Simulation summary

amorphous indium gallium zinc oxide with an atomic ratio of In:Ga:Zn = 4:1:1, O vacancy (charge +1; the missing O was bonded to 4 In; nearest metals In at 1.8 Å, In at 2.1 Å, In at 2.2 Å, In at 2.6 Å and In at 3.6 Å) by HSE06 on r2SCAN geometries (remark: not checked against measurements; a learned potential made the glass; this form is never the stable one in HSE06) → standard deviation of the full EPR spectrum due to In, Ga and H hyperfine splittings 220.6 mT, rms EPR linewidth ΔB$_{rms}$ (whole pattern, In, Ga and H hyperfine structure, top-contributing nucleus left out) 71.1 mT, normalized participation ratio of the spin density (~170-atom cell) 0.060
amorphous indium gallium zinc oxide with an atomic ratio of In:Ga:Zn = 1:1:2, O vacancy (charge +1; the missing O was bonded to 2 Ga and 1 Zn; nearest metals Ga at 1.7 Å, Ga at 2.2 Å, Ga at 3.1 Å, Zn at 3.3 Å and Zn at 3.4 Å) by r2SCAN (remark: not checked against measurements; a learned potential made the glass; this form is never the stable one in HSE06) → standard deviation of the full EPR spectrum due to In, Ga and H hyperfine splittings 68.9 mT, rms EPR linewidth ΔB$_{rms}$ (whole pattern, In, Ga and H hyperfine structure, top-contributing nucleus left out) 33.2 mT, normalized participation ratio of the spin density (~160-atom cell) 0.048
amorphous ternary oxide containing gallium and zinc in a mole ratio of 2 to 1, interstitial H (charge 0; as H on metal; nearest metals Zn at 1.7 Å, Zn at 1.8 Å, Zn at 2.1 Å, Ga at 3.3 Å and Ga at 3.5 Å) by LAK on r2SCAN geometries (remark: not checked against measurements; a learned potential made the glass; this form is never the stable one in HSE06) → standard deviation of the full EPR spectrum due to In, Ga and H hyperfine splittings 7.7 mT, rms EPR linewidth ΔB$_{rms}$ (whole pattern, In, Ga and H hyperfine structure, top-contributing nucleus left out) 1.1 mT, normalized participation ratio of the spin density (~170-atom cell) 0.049
amorphous In-Ga-Zn oxide (In:Ga:Zn = 2:1:1), O vacancy (charge +1; the missing O was bonded to 2 In and 1 Ga; nearest metals In at 1.9 Å, Ga at 2.2 Å, In at 2.2 Å, Zn at 3.8 Å and In at 3.9 Å) by r2SCAN (remark: not checked against measurements; a learned potential made the glass; this form is never the stable one in HSE06) → standard deviation of the full EPR spectrum due to In, Ga and H hyperfine splittings 364.2 mT, rms EPR linewidth ΔB$_{rms}$ (whole pattern, In, Ga and H hyperfine structure, top-contributing nucleus left out) 9.9 mT, normalized participation ratio of the spin density (~170-atom cell) 0.040